## AlLiO₂ (Pna2₁)
r2SCAN results
elastic shear modulus: 63 GPa
modulus of elasticity in tension: 156 GPa